orthorhombic YVO₃, (001) surface plane, thickness t = 5.2 Å; GGA-PBEsol; D(E) averaged from about 0.2 eV below to about 0.2 eV above EF: 0.522 states/eV per atom; spin polarization P close to the Fermi level: 96.86 %; largest single-site spin moment (m_max): 1.436 Bohr magnetons
L21 TiPd₂In, (110) surface plane, thickness t = 6.7 Å; HISS+SOC; D(E) averaged from about 0.2 eV below to about 0.2 eV above EF: 0.421 states/eV per atom
Hf₂ZrRhAu₂Al₃ [Amm2], (010) surface plane, thickness t = 5.8 Å; r2SCAN+SOC; D(E) averaged from about 0.2 eV below to about 0.2 eV above EF: 0.695 states/eV per atom
MoPtNi₂ [I4/mmm]; HSE; D(E) averaged from about 0.2 eV below to about 0.2 eV above EF: 0.540 states/eV per atom; average electron speed at the Fermi level: 5.019 10⁵ m/s
Pd₂Ni [C2/m], (001) surface plane, thickness t = 11.6 Å; r²SCAN; D(E) averaged from about 0.2 eV below to about 0.2 eV above EF: 0.789 states/eV per atom; spin polarization P close to the Fermi level: -64.59 %; largest single-site spin moment (m_max): 1.109 Bohr magnetons
Ta₅Nb₂Ni₆, (10-11) film, ~8 Å thick, indexed on the ordered crystal's axes; GGA-PBEsol; D(E) averaged from about 0.2 eV below to about 0.2 eV above EF: 1.094 states/eV per atom
ordered Ba₀.₅Ca₀.₅Ni₂Ge [P6̄m2], (112̄0) surface plane, thickness t = 4.1 Å; r²SCAN (remark: doubtful); D(E) averaged from about 0.2 eV below to about 0.2 eV above EF: 0.431 states/eV per atom
CoAg₂Al₂ [I4mm]; r²SCAN; D(E) averaged from about 0.2 eV below to about 0.2 eV above EF: 0.341 states/eV per atom; spin polarization P close to the Fermi level: -17.08 %; largest single-site spin moment (m_max): 1.213 Bohr magnetons